First-principles data

* monoclinic BaCaVF7 [P21/c]: r2SCAN+U energy above the ground-state hull 30 meV per atom, mass per unit volume 4.20 g cm⁻³